Computed values

HSE gives Ta12Cr (space group No. 166) a DOS near E_F (about ±0.4 eV) of 0.530 states/eV per atom. GGA-PBEsol gives Te substituting for Se (site 1 of 3) in Bi3AsSe3 (space group P21/m) (1 in 12) (remark: doubtful: the cells may differ in a second way, such as a distortion that only some of them made, so their differences needn't come from the stated change) a calculated width of the largest electronic gap close to E_F of 0.363 eV and a calculated highest occupied to lowest unoccupied eigenvalue gap of 0.363 eV. GGA-PBEsol predicts that Zr6Si2O15F (space group P1) (middle pair) (remark: doubtful) has a total magnetic moment per cell of 0.222 Bohr magnetons and a maximum site-projected spin moment of 0.232 Bohr magnetons. HSE gives Ni substituting for Nb in 1T-NbSe2 (space group P-3m1) (11.1% Ni) a DOS near E_F (about ±0.4 eV) of 0.388 states/eV per atom. r²SCAN predicts that Cd4HgS3Te2 (space group Cm) has a mean atomic volume of 29.0 A^3/atom. evGW0@PBEsol predicts that InGaAl8P8Sb2 (space group No. 5) has a calculated bandgap of 0.93 eV. MS2 gives GaBiTe2 (space group R-3m) (remark: doubtful: it includes the strain energy of another functional's geometry) an E_f of -0.17 eV atom⁻¹. r2SCAN+SOC gives a substitutional Ta impurity (Ta_Al) in face-centered cubic aluminum (6.25% Ta) a DOS near E_F (about ±0.4 eV) of 0.417 states/eV per atom. GGA-PBEsol predicts that the (100) CoPt2Ni surface (space group No. 139) (5.7 Å film) has a DOS near E_F (about ±0.2 eV) of 1.526 states/eV per atom, a spin polarization near the Fermi level of -50.50 % and a maximum site-projected spin moment of 2.078 Bohr magnetons. r2SCAN+rVV10 predicts that the (110) B2 ScCo surface (10.9 Å film) has an E_vac − E_F of 4.25 eV. HISS gives the (11-20) YScCu2O4 surface (space group No. 164) (6.7 Å film) an electron affinity (EA) of 1.38 eV. GGA-PBEsol gives Bi substituting for Se (next to 2 Ge and 1 Sn) in a sheet of SnGeSe2 (1 in 16) a lattice parameter a of 4.144 Å, a length of lattice vector b of 8.215 Å, a thickness between the outermost atoms of 3.377 Å and a relative variation of the area per atom of -0.157 %. r²SCAN gives CaMnOS (space group No. 36) (remark: not the ground state) an E_f of -2.19 eV atom⁻¹. DFT-LDA gives the (111) La6In2N surface (space group No. 225) (17.5 Å film) (remark: doubtful: it includes the strain energy of another functional's geometry) a surface formation energy of 0.89 J m⁻². GGA-PBEsol gives Al substituting for Si (Al_Si) in a sheet of silicon phosphide (1 in 32) a calculated width of the largest electronic gap close to E_F of 1.096 eV and a calculated highest occupied to lowest unoccupied eigenvalue gap of 0.096 eV. DFT-LDA predicts that a freestanding sheet of TaNi2Te3 (space group No. 11) (1 layer) has a calculated bandgap of 0.00 eV. GGA-PBEsol gives a neutral vacant N site (Va_N) (next to 2 Mo and 4 Ti) in Zr2Ti4MoN7 (space group No. 2) (42-atom cell) a DOS near E_F (about ±0.4 eV) of 0.374 states/eV per atom. TM gives HfAuIn (space group No. 187) (remark: doubtful) a DOS near E_F (about ±0.4 eV) of 0.486 states/eV per atom. r²SCAN gives Ta3NbSn8 (space group No. 89) a mean atomic volume of 22.3 A^3/atom. DFT-LDA predicts that the (010) surface of Ba2IrPdIn4 (space group Amm2) (9.0 Å film) has a calculated bandgap of 0.00 eV. PET-OMat-S (machine-learned potential) gives Mo4Mn5CrFe2 (space group C2/m) an E_f of -0.05 eV atom⁻¹. PBEsol+SOC predicts that the (110) Nd2Cu2Cd surface (space group No. 65) (4.0 Å film) has a maximum site-projected spin moment of 3.293 Bohr magnetons. optB88-vdW gives Bi substituting for Se (Bi_Se) (3-fold site) in ScSe5 (space group No. 63) (1 in 30) (remark: doubtful) a DOS near E_F (about ±0.4 eV) of 0.206 states/eV per atom. HSE predicts that Pd substituting for Lu (Pd_Lu) in fergusonite lutetium niobate (space group No. 15) (1 in 4) has a calculated width of the largest electronic gap close to E_F of 2.182 eV, a calculated highest occupied to lowest unoccupied eigenvalue gap of 2.182 eV, a total magnetic moment per cell of 1 Bohr magnetons and a maximum site-projected spin moment of 0.623 Bohr magnetons. r2SCAN+rVV10 gives a neutral vacant Ge site (Va_Ge) in La3Pt3Ge (space group No. 2) (28-atom cell, from the pure elements) a formation energy of 1.53 eV. HSE03 predicts that Ru3Pt2Ni (space group No. 8) has a calculated bandgap of 0.00 eV. OFR2 predicts that NbIr2Rh (space group No. 123) has a DOS near E_F (about ±0.4 eV) of 0.469 states/eV per atom. r²SCAN gives a (100) film of HfTi2Al2 (about 7 Å thick (on the ordered crystal's own axes), with Ga for the outermost Al) a DOS near E_F (about ±0.2 eV) of 1.051 states/eV per atom. GGA-PBEsol predicts that V2Ru3Ge2 (space group R3m) has an E_f of -0.35 eV atom⁻¹. HISS predicts that a freestanding sheet of mercuric iodide has a calculated width of the largest electronic gap close to E_F of 3.251 eV and a calculated highest occupied to lowest unoccupied eigenvalue gap of 3.251 eV. r2SCAN+D3(BJ)-ATM+SOC predicts that the (100) Sc2ZrAl5 surface (space group No. 139) (8.2 Å film) has a DOS near E_F (about ±0.2 eV) of 0.483 states/eV per atom. GGA-PBEsol gives neutral He at an interstitial site (He_i) in Rh2CuSi (space group No. 123) (32-atom cell) a DOS near E_F (about ±0.4 eV) of 0.405 states/eV per atom.